Relaxed structures from a DFT study of interstitial O near the interface of amorphous HfO2 on amorphous InGaZnO4

They can include metastable forms and reference structures, such as a clean host or a free molecule. Learned potentials proposed many of the starting structures, and made any amorphous part.

A periodic cell (Ga20Hf40In20O161Zn20, charge +1, net moment 1 μB), relaxed in HSE06:
261
Lattice="11 0 0 0 11 0 0 0 26.3517" pbc="T T T"
O 7.901 1.028 0.06
O 6.066 8.413 0.105
In 1.717 9.321 0.251
O 4.329 5.741 0.424
O 5.154 0.105 0.497
Ga 0.875 4.333 0.722
O 3.434 8.289 0.674
In 9.539 2.172 0.891
O 10.41 5.618 0.913
Zn 5.23 2.041 1.017
O 0.195 7.98 1.118
O 7.668 9.775 1.528
Zn 6.971 7.478 1.599
O 7.187 5.413 1.673
In 4.837 9.573 1.832
In 1.88 1.041 1.93
In 9.707 9.543 1.878
O 0.737 10.303 1.851
O 0.756 2.84 1.987
O 1.849 5.362 1.989
Zn 7.279 0.595 2.071
O 3.643 2.151 2.214
Ga 8.998 5.511 2.235
In 3.625 6.609 2.219
O 8.78 7.444 2.317
O 6.62 2.423 2.369
Ga 0.636 6.756 2.455
O 9.237 3.672 2.635
O 9.254 0.889 2.66
O 5.349 7.75 2.776
O 3.196 10.439 2.832
Zn 2.956 3.78 2.914
Zn 6.196 4.218 2.913
O 1.968 7.824 3.108
O 5.857 10.845 3.4
O 4.505 4.901 3.467
O 10.46 5.927 3.645
Ga 1.62 9.611 3.577
Zn 4.233 0.926 3.716
Zn 8.156 2.455 3.845
In 0.106 3.85 3.792
O 10.3 9.292 3.93
O 1.215 0.603 4.102
O 7.65 5.984 4.535
In 9.107 7.595 4.522
In 10.187 0.373 4.596
O 1.993 4.012 4.595
In 5.785 7.181 4.745
O 3.676 6.847 4.945
Ga 6.837 10.372 4.854
O 6.779 3.269 5.04
O 7.275 8.641 4.982
O 8.172 0.659 5.244
O 10.208 2.64 5.192
O 3.742 1.687 5.407
O 2.051 9.427 5.431
In 3.624 4.851 5.555
Ga 7.248 4.813 5.898
In 2.015 0.61 6.09
Zn 5.433 2.152 6.067
Ga 2.995 8.023 6.133
O 5.977 0.073 6.342
O 5.626 5.615 6.31
O 9.901 7.494 6.47
O 10.952 10.735 6.496
O 4.74 8.469 6.734
Zn 0.373 8.784 6.757
Ga 10.633 3.04 6.942
Ga 7.732 0.969 7.092
O 0.058 4.753 7.439
O 8.312 4.891 7.408
O 1.808 7.422 7.38
Ga 4.865 10.14 7.479
O 0.995 1.911 7.602
O 3.286 4.521 7.577
Ga 9.751 6.081 7.587
O 6.465 2.239 7.711
Zn 5.53 6.958 7.739
O 3.124 10.706 7.702
O 9.188 2.162 7.766
Zn 1.73 5.607 8.088
O 8.437 10.593 8.094
In 10.385 0.373 8.425
O 7.166 7.278 8.704
O 0.58 9.52 8.839
In 7.796 3.451 8.926
O 5.723 10.398 9.061
Zn 2.018 2.249 9.166
Ga 2.357 9.985 9.248
Ga 4.18 4.533 9.274
O 4.505 6.426 9.289
O 10.231 6.653 9.336
In 7.544 9.185 9.269
Zn 5.496 1.395 9.452
O 3.924 2.685 9.557
O 6.096 4.471 10.039
O 3.61 8.883 9.995
O 2.393 5.388 10.132
Ga 10.886 8.312 10.063
O 2.152 0.457 10.279
O 7.172 1.958 10.281
O 10.098 0.899 10.386
O 8.983 3.959 10.623
In 6.315 6.589 10.554
Ga 3.145 7.127 10.566
O 9.262 9.003 10.598
Ga 9.604 5.682 10.788
O 1.36 2.744 10.959
O 1.368 7.874 11.082
O 6.466 8.764 11.093
Ga 4.899 9.846 11.063
O 5.032 0.67 11.307
In 8.332 0.688 11.35
Zn 0.642 0.597 11.547
In 3.378 1.842 11.569
Ga 1.692 4.401 11.647
O 8.156 6.423 11.628
Zn 6.776 3.382 11.699
O 10.972 5.196 11.918
O 4.542 6.712 11.912
O 3.474 3.906 12.193
In 9.843 3.256 12.486
In 8.551 8.445 12.523
O 0.296 9.947 12.576
O 4.189 9.399 12.728
O 7.909 2.179 12.887
Ga 4.46 5.2 12.931
Ga 1.024 8.304 12.955
O 8.111 10.519 12.994
O 10.736 1.559 13.18
O 6.196 4.532 13.224
O 2.624 1.022 13.318
O 10.359 7.473 13.361
Zn 5.482 8.234 13.422
O 1.99 6.675 13.464
O 1.121 3.906 13.602
Zn 7.759 5.83 13.728
O 7.201 7.657 13.835
Zn 10.217 10.714 13.915
O 9.351 4.609 14.024
Hf 0.205 5.724 14.134
Zn 3.221 10.288 14.079
Hf 1.387 2.097 14.443
Hf 7.398 0.986 14.595
O 1.818 8.826 14.743
O 4.252 5.476 14.776
O 5.621 2.276 15.062
Hf 2.977 7.123 15.277
O 4.691 8.214 15.276
Hf 5.694 4.237 15.434
O 8.917 10.893 15.376
O 0.636 0.316 15.494
O 6.027 10.825 15.623
O 8.383 2.373 15.715
O 2.826 2.584 15.84
O 7.333 5.311 15.766
O 1.625 5.645 15.838
O 0.048 2.796 15.928
O 10.186 5.998 15.935
O 3.3 10.698 15.996
Hf 9.223 4.232 16.219
Hf 4.461 1.219 16.429
Hf 9.972 1.137 16.555
Hf 5.843 9.039 16.705
Hf 1.318 9.731 16.68
O 7.551 8.016 16.85
O 2.417 7.839 17.141
O 10.825 8.246 17.115
O 5.534 4.27 17.41
Hf 1.711 3.334 17.467
Hf 0.585 6.388 17.451
O 10.84 4.308 17.689
Hf 6.93 6.221 17.812
O 5.17 7.381 17.789
O 10.501 10.593 17.774
O 5.816 1.355 17.935
O 8.32 4.613 17.979
Hf 9.088 8.757 18.126
O 3.469 2.276 18.225
O 9.343 1.954 18.288
O 2.297 10.247 18.318
O 5.123 9.853 18.477
O 7.954 10.37 18.486
O 1.04 1.934 18.629
O 2.036 5.115 18.56
Hf 5.251 2.965 19.045
Hf 3.549 8.51 19.011
O 8.154 7.169 19.128
O 10.544 6.141 19.334
Hf 9.762 3.728 19.352
O 4.504 5.477 19.524
Hf 9.736 0.379 19.631
Hf 6.37 0.154 19.723
Hf 2.556 0.811 19.66
O 5.769 5.77 19.715
O 1.672 7.766 19.683
O 10.024 9.075 19.915
O 6.945 2.316 20.009
O 4.564 1.212 20.294
Hf 1.33 5.786 20.372
O 0.606 0.191 20.621
O 8.518 4.697 20.594
O 2.975 9.933 20.604
O 9.785 2.118 20.744
O 0.361 4.053 20.731
O 4.252 7.713 20.723
O 8.159 0.089 20.867
Hf 9.215 6.606 20.942
O 5.006 3.699 20.983
Hf 0.814 9.122 21.042
O 2.356 2.163 21.281
O 6.005 9.945 21.443
Hf 7.196 3.501 21.675
O 0.146 7.046 21.728
Hf 0.444 2.223 21.838
Hf 4.62 5.809 21.78
O 7.908 7.837 21.82
O 2.513 5.9 21.977
O 6.524 5.304 22.321
Hf 4.177 9.241 22.255
Hf 4.146 2.269 22.352
Hf 7.931 9.771 22.379
O 2.088 8.678 22.599
O 10.1 9.561 22.552
O 4.025 0.233 22.846
O 6.123 2.281 22.942
O 9.016 5.765 22.886
O 5.071 7.408 23.113
O 8.541 3.034 23.171
O 4.089 4.279 23.205
O 0.665 0.806 23.431
O 0.343 3.352 23.504
Hf 1.503 6.971 23.468
Hf 7.294 6.749 23.595
O 8.55 0.159 23.973
O 7.306 8.769 24.106
O 3.276 2.107 24.314
Hf 9.668 4.396 24.3
Hf 10.423 10.421 24.358
O 3.962 9.273 24.513
O 6.136 0.267 24.608
Hf 7.354 1.951 24.573
O 0.096 6.004 24.605
O 2.958 6.35 24.662
Hf 4.133 0.229 24.907
O 5.897 5.864 24.899
O 0.629 8.611 24.884
Hf 1.199 2.062 25.001
Hf 3.993 4.355 25.194
O 8.493 6.305 25.293
Hf 4.569 7.426 25.352
O 8.272 3.546 25.614
O 5.56 3.098 25.754
Hf 7.301 10.005 25.804
O 10.788 0.818 25.884
O 10.747 3.356 25.919
Hf 10.159 7.258 25.868
O 9.323 9.245 25.87
O 2.257 3.689 26.002
O 2.368 0.375 26.119
Zn 6.88 4.794 26.221

A periodic cell (Ga20Hf40In20O161Zn20, charge +1, net moment 1 μB), relaxed in HSE06:
261
Lattice="11 0 0 0 11 0 0 0 26.3517" pbc="T T T"
O 7.95 1.091 0.029
O 6.088 8.441 0.127
In 1.692 9.314 0.278
O 5.168 0.108 0.525
O 4.299 5.838 0.56
O 3.432 8.327 0.721
Ga 0.803 4.288 0.759
O 10.38 5.608 0.894
In 9.628 2.058 0.964
Zn 5.201 2.04 1.071
O 0.168 7.971 1.111
O 7.706 9.814 1.489
Zn 6.957 7.46 1.606
O 7.178 5.406 1.664
In 9.703 9.506 1.904
In 4.837 9.583 1.87
O 0.719 10.291 1.879
In 1.885 1.014 1.966
O 0.685 2.779 1.998
O 1.809 5.328 2.004
Zn 7.275 0.608 2.053
Ga 8.978 5.502 2.239
O 3.618 2.134 2.268
O 8.759 7.447 2.343
O 6.611 2.407 2.411
In 3.59 6.641 2.378
Ga 0.604 6.734 2.436
O 9.248 0.851 2.698
O 9.221 3.664 2.653
O 5.364 7.765 2.812
Zn 2.94 3.773 2.936
Zn 6.193 4.217 2.924
O 3.185 10.415 2.881
O 1.914 7.81 3.121
O 5.86 10.842 3.401
O 4.492 4.874 3.486
O 10.436 5.918 3.639
Ga 1.573 9.602 3.605
Zn 4.225 0.903 3.76
In 0.085 3.848 3.814
Zn 8.138 2.456 3.875
O 10.323 9.28 3.952
O 1.204 0.604 4.121
O 7.642 5.994 4.548
In 9.115 7.586 4.541
In 10.18 0.371 4.625
O 1.972 4.026 4.605
In 5.804 7.22 4.787
O 3.67 6.847 4.9
Ga 6.844 10.388 4.859
O 7.305 8.665 4.998
O 6.754 3.286 5.052
O 10.191 2.638 5.208
O 8.164 0.683 5.252
O 3.725 1.697 5.428
O 2.03 9.414 5.443
In 3.625 4.847 5.561
Ga 7.235 4.824 5.91
In 2.003 0.61 6.107
Zn 5.418 2.16 6.083
Ga 2.988 8.01 6.116
O 5.961 0.082 6.331
O 5.614 5.637 6.311
O 9.909 7.489 6.479
O 10.945 10.735 6.507
O 4.745 8.463 6.692
Zn 0.377 8.779 6.776
Ga 10.622 3.041 6.956
Ga 7.726 0.975 7.104
O 0.053 4.752 7.445
O 8.308 4.891 7.409
O 1.821 7.403 7.371
Ga 4.86 10.133 7.465
O 0.987 1.912 7.601
O 3.287 4.511 7.569
Ga 9.745 6.08 7.598
O 6.46 2.24 7.714
Zn 5.521 6.968 7.749
O 3.118 10.682 7.694
O 9.181 2.163 7.777
Zn 1.728 5.596 8.1
O 8.436 10.589 8.081
In 10.377 0.372 8.439
O 7.162 7.282 8.694
O 0.575 9.515 8.825
In 7.787 3.454 8.933
O 5.726 10.393 9.035
Zn 2.016 2.253 9.159
Ga 4.186 4.528 9.268
O 4.493 6.426 9.276
O 10.22 6.659 9.337
In 7.539 9.188 9.267
Ga 2.352 9.977 9.251
Zn 5.495 1.383 9.446
O 3.924 2.678 9.539
O 6.089 4.476 10.015
O 3.617 8.886 9.992
O 2.385 5.387 10.116
Ga 10.871 8.32 10.06
O 2.141 0.459 10.26
O 7.166 1.954 10.283
O 10.087 0.909 10.39
In 6.313 6.591 10.55
O 8.973 3.964 10.62
Ga 3.138 7.128 10.553
O 9.251 9.016 10.59
Ga 9.594 5.687 10.791
O 1.351 2.745 10.944
O 1.371 7.897 11.05
O 6.463 8.767 11.086
Ga 4.895 9.836 11.076
O 5.026 0.66 11.289
In 8.324 0.681 11.36
Zn 0.644 0.615 11.546
In 3.378 1.839 11.55
Ga 1.688 4.399 11.636
O 8.149 6.435 11.62
Zn 6.776 3.372 11.697
O 10.974 5.199 11.898
O 4.539 6.725 11.883
O 3.478 3.904 12.151
In 9.845 3.25 12.474
In 8.56 8.45 12.528
O 0.267 9.951 12.539
O 4.207 9.404 12.749
O 7.918 2.177 12.886
Ga 4.453 5.207 12.889
Ga 1.031 8.328 12.927
O 8.088 10.515 13.001
O 10.753 1.569 13.181
O 6.18 4.531 13.178
O 2.617 1.007 13.281
O 10.367 7.489 13.331
O 1.994 6.7 13.405
Zn 5.503 8.24 13.435
O 1.143 3.917 13.581
Zn 7.741 5.819 13.736
O 7.216 7.655 13.843
Zn 10.245 10.723 13.919
O 9.36 4.615 13.99
Hf 0.204 5.741 14.104
Zn 3.26 10.323 14.104
Hf 1.424 2.112 14.429
Hf 7.419 0.987 14.607
O 4.238 5.507 14.715
O 1.829 8.856 14.702
O 5.655 2.266 15.087
Hf 2.977 7.149 15.218
O 4.716 8.213 15.282
Hf 5.655 4.242 15.403
O 8.944 10.888 15.377
O 0.645 0.305 15.475
O 8.44 2.366 15.697
O 7.32 5.231 15.726
O 6.085 10.844 15.702
O 2.884 2.601 15.807
O 1.614 5.705 15.762
O 0.119 2.764 15.924
O 10.173 6.018 15.895
O 3.322 10.737 16.011
Hf 9.184 4.269 16.189
Hf 4.532 1.226 16.516
Hf 9.994 1.151 16.546
Hf 5.88 9.024 16.707
Hf 1.313 9.736 16.653
O 7.558 8.03 16.926
O 2.428 7.887 17.089
O 10.828 8.261 17.118
O 5.386 4.3 17.346
Hf 1.76 3.328 17.423
Hf 0.584 6.382 17.414
O 10.871 4.323 17.598
O 10.495 10.605 17.799
O 5.131 7.45 17.868
O 5.892 1.551 18.035
O 8.337 4.615 17.971
Hf 6.835 6.124 18.072
Hf 9.084 8.758 18.126
O 3.482 2.217 18.202
O 9.356 1.986 18.278
O 2.251 10.265 18.313
O 2.073 5.156 18.381
O 5.111 10.012 18.398
O 7.986 10.401 18.559
O 1.041 2.01 18.68
Hf 3.558 8.582 18.876
Hf 5.204 3.224 19.11
O 8.222 7.157 19.163
Hf 9.896 3.785 19.304
O 10.695 6.06 19.338
Hf 9.731 0.436 19.616
Hf 2.556 0.846 19.645
Hf 6.373 0.293 19.703
O 5.946 5.347 19.679
O 1.788 7.718 19.684
O 10.054 8.874 19.959
O 3.527 4.371 20.058
O 6.823 2.532 20.192
Hf 1.577 5.67 20.329
O 4.56 1.305 20.36
O 8.694 4.769 20.548
O 4.401 7.778 20.524
O 0.568 0.143 20.589
O 3.009 9.946 20.577
O 9.805 2.187 20.702
O 0.499 4.033 20.757
O 8.169 0.18 20.898
Hf 9.356 6.682 20.887
Hf 0.888 9.081 20.979
O 4.413 3.898 21.099
O 2.33 1.993 21.378
Hf 4.808 6.012 21.383
O 6.034 9.97 21.384
Hf 7.493 3.621 21.728
O 0.282 6.964 21.732
O 7.94 7.792 21.831
Hf 0.428 2.231 21.867
O 2.754 5.978 21.985
Hf 4.237 9.221 22.187
O 6.428 5.221 22.343
Hf 7.945 9.745 22.33
Hf 4.147 2.095 22.381
O 2.144 8.681 22.573
O 10.094 9.504 22.552
O 8.928 5.627 22.848
O 4.107 0.141 22.885
O 6.156 2.455 22.925
O 5.154 7.424 22.936
O 8.775 2.862 23.113
O 0.635 0.789 23.444
Hf 1.594 6.955 23.415
O 0.421 3.354 23.545
O 3.676 3.864 23.468
Hf 7.243 6.74 23.564
O 8.547 0.108 23.966
O 7.251 8.788 24.071
O 3.226 1.94 24.325
Hf 9.704 4.397 24.272
Hf 10.444 10.363 24.33
Hf 7.45 1.913 24.473
O 3.991 9.22 24.52
O 6.138 0.331 24.63
O 0.122 6.005 24.552
O 3 6.344 24.711
O 5.835 5.913 24.928
O 0.667 8.611 24.874
Hf 4.15 0.152 24.976
Hf 1.179 2.021 25.015
O 8.492 6.389 25.243
O 8.143 3.644 25.377
Hf 3.916 4.471 25.428
Hf 4.567 7.472 25.437
Hf 10.176 7.254 25.818
O 9.329 9.224 25.824
Hf 7.341 10.017 25.773
O 10.818 0.753 25.903
O 5.418 3.234 25.94
O 10.674 3.311 25.938
O 2.227 3.629 26.096
O 2.391 0.333 26.176
Zn 6.831 4.779 26.214

A periodic cell (Ga20Hf40In20O161Zn20), relaxed in HSE06:
261
Lattice="11 0 0 0 11 0 0 0 26.3517" pbc="T T T"
O 7.922 1.124 0.049
O 6.044 8.471 0.123
In 1.7 9.348 0.267
O 5.167 0.154 0.528
O 4.344 5.784 0.463
Ga 0.814 4.346 0.721
O 3.418 8.322 0.695
In 9.605 2.11 0.943
O 10.371 5.636 0.905
Zn 5.207 2.092 1.052
O 0.162 8.001 1.137
O 7.67 9.834 1.511
Zn 6.942 7.476 1.57
O 7.171 5.422 1.66
In 4.838 9.592 1.832
In 1.875 1.053 1.949
In 9.688 9.542 1.894
O 0.725 10.313 1.884
O 0.702 2.832 1.981
O 1.814 5.369 1.988
Zn 7.258 0.637 2.054
O 3.618 2.175 2.249
Ga 8.973 5.525 2.233
In 3.603 6.644 2.227
O 8.739 7.462 2.325
O 6.59 2.437 2.418
Ga 0.616 6.772 2.459
O 9.24 0.894 2.697
O 9.216 3.688 2.651
O 5.342 7.765 2.784
O 3.196 10.451 2.849
Zn 2.936 3.819 2.908
Zn 6.186 4.248 2.915
O 1.95 7.832 3.117
O 5.851 10.856 3.403
O 4.494 4.916 3.477
O 10.438 5.945 3.644
Ga 1.62 9.624 3.584
Zn 4.233 0.94 3.732
In 0.081 3.865 3.799
Zn 8.141 2.467 3.865
O 10.273 9.297 3.947
O 1.208 0.615 4.119
O 7.634 5.984 4.533
In 9.087 7.6 4.529
In 10.18 0.375 4.615
O 1.97 4.032 4.589
In 5.77 7.188 4.746
O 3.659 6.85 4.946
Ga 6.83 10.38 4.854
O 7.261 8.646 4.996
O 6.771 3.272 5.068
O 10.195 2.647 5.199
O 8.165 0.661 5.257
O 3.732 1.702 5.422
O 2.039 9.43 5.436
In 3.613 4.852 5.554
Ga 7.239 4.822 5.907
In 2.01 0.614 6.102
Zn 5.426 2.156 6.085
Ga 2.984 8.025 6.138
O 5.964 0.079 6.338
O 5.617 5.626 6.309
O 9.893 7.495 6.471
O 10.947 10.738 6.508
O 4.733 8.472 6.727
Zn 0.363 8.786 6.767
Ga 10.624 3.043 6.948
Ga 7.727 0.963 7.102
O 0.056 4.755 7.435
O 8.313 4.888 7.407
O 1.801 7.42 7.384
Ga 4.862 10.14 7.478
O 0.99 1.916 7.602
O 3.28 4.51 7.568
Ga 9.746 6.083 7.591
O 6.464 2.23 7.723
Zn 5.532 6.968 7.737
O 3.119 10.696 7.704
O 9.186 2.159 7.773
Zn 1.728 5.603 8.098
O 8.441 10.586 8.092
In 10.382 0.374 8.441
O 7.171 7.276 8.692
O 0.576 9.519 8.836
In 7.792 3.446 8.934
O 5.733 10.394 9.047
Zn 2.021 2.25 9.161
Ga 4.191 4.524 9.26
O 4.502 6.422 9.269
O 10.234 6.652 9.333
In 7.544 9.181 9.273
Ga 2.355 9.977 9.255
Zn 5.5 1.381 9.456
O 3.927 2.674 9.542
O 6.098 4.466 10.005
O 3.618 8.885 10
O 2.393 5.381 10.112
Ga 10.88 8.312 10.064
O 2.143 0.455 10.27
O 7.176 1.944 10.293
O 10.092 0.896 10.399
In 6.323 6.579 10.548
O 9 3.945 10.61
Ga 3.148 7.12 10.551
O 9.259 9.004 10.598
Ga 9.612 5.67 10.786
O 1.353 2.743 10.944
O 1.378 7.882 11.055
O 6.465 8.754 11.082
Ga 4.902 9.827 11.088
O 5.024 0.653 11.297
In 8.33 0.659 11.371
Zn 0.649 0.595 11.557
In 3.376 1.832 11.561
Ga 1.7 4.394 11.637
O 8.165 6.419 11.606
Zn 6.784 3.344 11.706
O 10.99 5.19 11.9
O 4.545 6.711 11.876
O 3.485 3.898 12.149
In 9.863 3.223 12.47
In 8.572 8.424 12.537
O 0.289 9.929 12.554
O 4.22 9.393 12.764
O 7.939 2.151 12.892
Ga 4.468 5.197 12.888
Ga 1.046 8.303 12.941
O 8.073 10.483 13.001
O 10.774 1.544 13.184
O 6.189 4.509 13.162
O 2.626 1 13.298
O 10.38 7.469 13.341
O 2.01 6.683 13.412
Zn 5.514 8.234 13.463
O 1.155 3.897 13.588
Zn 7.753 5.778 13.751
O 7.218 7.608 13.823
Zn 10.285 10.699 13.945
O 9.38 4.587 13.985
Hf 0.218 5.717 14.112
Zn 3.267 10.309 14.12
Hf 1.431 2.1 14.457
Hf 7.424 0.941 14.618
O 4.255 5.489 14.712
O 1.845 8.83 14.729
O 5.662 2.237 15.069
Hf 3 7.128 15.232
O 4.733 8.183 15.304
Hf 5.661 4.21 15.414
O 8.968 10.857 15.371
O 0.667 0.283 15.5
O 8.437 2.321 15.716
O 7.341 5.162 15.719
O 6.083 10.809 15.698
O 2.886 2.588 15.83
O 1.638 5.685 15.773
O 0.096 2.741 15.923
O 10.188 5.981 15.896
O 3.326 10.726 16.021
Hf 9.206 4.216 16.197
Hf 4.539 1.215 16.508
Hf 10.002 1.116 16.564
Hf 5.92 8.973 16.741
Hf 1.342 9.719 16.691
O 7.656 8.127 16.834
O 2.473 7.848 17.126
O 10.863 8.231 17.121
O 5.372 4.21 17.343
Hf 0.588 6.346 17.41
Hf 1.785 3.297 17.477
O 10.898 4.302 17.605
O 10.522 10.573 17.816
O 5.249 7.352 17.874
O 5.87 1.406 18.026
O 8.378 4.558 17.978
Hf 9.094 8.74 18.113
O 3.489 2.211 18.248
Hf 6.803 5.98 18.18
O 9.386 1.962 18.29
O 2.322 10.224 18.333
O 2.081 5.088 18.463
O 5.135 9.849 18.479
O 8.01 10.393 18.561
O 1.059 1.964 18.697
Hf 3.537 8.479 18.919
Hf 5.258 3.118 19.149
O 8.176 7.141 19.149
Hf 9.937 3.768 19.32
O 10.668 6.1 19.321
Hf 9.708 0.407 19.634
Hf 6.345 0.195 19.732
Hf 2.598 0.796 19.686
O 6.101 5.029 19.724
O 1.645 7.862 19.691
O 3.686 6.383 19.832
O 9.98 8.906 20
O 6.877 2.386 20.159
Hf 1.525 5.839 20.337
O 4.584 1.222 20.367
O 0.569 0.126 20.59
O 8.758 4.751 20.589
O 4.363 7.44 20.596
O 3.102 9.87 20.608
O 9.802 2.172 20.721
O 0.551 4.05 20.716
O 4.248 3.748 20.838
O 8.14 0.139 20.916
Hf 9.307 6.708 20.895
Hf 0.786 9.117 21.055
O 2.321 1.939 21.401
O 5.981 9.887 21.437
Hf 7.466 3.591 21.649
Hf 4.595 5.585 21.705
O 0.203 7.041 21.742
O 7.907 7.827 21.836
Hf 0.44 2.283 21.857
O 2.52 5.913 22.097
O 6.492 5.231 22.326
Hf 4.143 2.295 22.36
Hf 4.168 9.327 22.352
Hf 7.917 9.759 22.37
O 2.099 8.716 22.623
O 10.075 9.538 22.591
O 4.083 0.252 22.907
O 6.173 2.433 22.881
O 8.961 5.733 22.874
O 8.726 2.938 23.113
O 5.034 7.466 23.099
O 4.128 4.256 23.266
O 0.606 0.837 23.458
O 0.409 3.41 23.529
Hf 1.51 6.994 23.478
Hf 7.237 6.765 23.561
O 8.525 0.156 23.991
O 7.245 8.808 24.105
O 3.226 2.099 24.326
Hf 9.678 4.435 24.268
Hf 10.409 10.429 24.368
Hf 7.399 1.98 24.489
O 6.126 0.361 24.629
O 0.076 6.04 24.609
O 3.938 9.34 24.569
O 2.933 6.388 24.741
O 5.856 5.916 24.896
O 0.617 8.658 24.91
Hf 4.13 0.298 24.973
Hf 1.18 2.079 25.009
Hf 3.947 4.421 25.245
O 8.454 6.429 25.273
Hf 4.56 7.478 25.334
O 8.158 3.672 25.422
O 5.469 3.172 25.83
Hf 7.299 10.059 25.789
O 10.808 0.802 25.927
O 10.671 3.352 25.927
Hf 10.131 7.294 25.862
O 9.302 9.279 25.875
O 2.209 3.716 26.02
O 2.372 0.407 26.18
Zn 6.806 4.814 26.21
